Simulation summary

[hybrid DFT (HSE06)] Fe_W point defect in suspended monolayer 2H-WSe2 (remark: a hybrid suits the metal reservoir poorly; not checked against measurements): formation energy when neutral (from bcc Fe and bcc W) = 2.67 eV
[r²SCAN+rVV10] 4% biaxially tensile-strained free-standing ML 2H-WS2 containing one Nb_W defect (remark: a lower bound, as the guest's own compounds aren't counted; not checked against measurements): formation energy when neutral (W-rich, with Nb from bcc Nb) = -1.34 eV, formation energy when neutral (S-rich, with Nb from bcc Nb) = -3.73 eV
[rev-vdW-DF2] Co_Se point defect in suspended monolayer 2H-MoSe2 (remark: a lower bound, as the guest's own compounds aren't counted; not checked against measurements): formation energy when neutral (Mo-rich, with Co from hcp Co) = 2.90 eV, formation energy when neutral (Se-rich, with Co from hcp Co) = 3.82 eV
[rev-vdW-DF2] Cu_S point defect in suspended monolayer 2H-MoS2 (remark: a lower bound, as the guest's own compounds aren't counted; not checked against measurements): formation energy when neutral (Mo-rich, with Cu from fcc Cu) = 2.22 eV, formation energy when neutral (S-rich, with Cu from fcc Cu) = 3.56 eV
[rev-vdW-DF2] Si on B's site in free-standing monolayer h-BN (remark: depends on the cell's size; a lower bound, as the guest's own compounds aren't counted; not checked against measurements): formation energy when neutral (B-rich, with Si from diamond-structure Si) = 3.01 eV, formation energy when neutral (N-rich, with Si from diamond-structure Si) = 0.46 eV
[rev-vdW-DF2] B_Te point defect in suspended monolayer 2H-MoTe2 (remark: not checked against measurements): formation energy when neutral (from α-B and solid Te) = 2.42 eV